We ran r2SCAN+rVV10 on Sn(100) on CaWO4(001) (scheelite structure) (remark: this method failed a lab check: a work of adhesion's change between two substrates) and found that its W_sep is 0.34 J m-2, its work of adhesion (lesser of the work of separation and twice the metal surface energy) is 0.34 J m-2 and its Young contact angle θY is 115 °.

When monolayer ZrSe2 on CoSi2(111) is calculated with r2SCAN+rVV10, the rigid work of separation is 0.710 J m-2, the equilibrium interlayer distance deq is 2.543 Å, the WF of the contact is 5.203 eV and the vacuum level with the sheet relative to that without it is -0.181 eV.

When Rh(111) on ZrN(110) (rock salt structure) is calculated with r2SCAN+rVV10, the W_sep is 3.82 J m-2, the work of adhesion (lesser of the work of separation and twice the metal surface energy) is 3.82 J m-2, the Young contact angle θY is 64 ° and the interlayer distance at the interface is 2.14 Å.

When cubic NbC(100) on trigonal AgScSe2(10-10) is calculated with r2SCAN+rVV10 (remark: this method failed a lab check: work of separation), the W_sep is 0.88 J m-2.